First-principles data

Calculations on B_Si at the a-Co$_{0.50}$Si$_{0.50}$/Si contact (plane 3, site 4, 4 Si neighbours, sample 3) with r²SCAN (VASP, relaxed) yield a shift in the Schottky barrier for electrons of 0.497 eV and a dopant-induced volume change ΔV of -11.9 Å3.